Calculated properties

YIn2GaN4 (space group Pmm2) | hybrid DFT (HSE06) | energy of formation -0.43 eV/atom
Mg5TeSe4 (space group Immm) | optB86b-vdW (remark: doubtful: it includes the strain energy of another functional's geometry) | energy of formation -1.20 eV/atom
RbSnSb (space group P3m1) | PET-OMAD-S (machine-learned potential) | energy of formation -0.33 eV/atom
monoclinic Mg2Si2PAs3 (space group C2) | DFT-LDA | energy of formation -0.32 eV/atom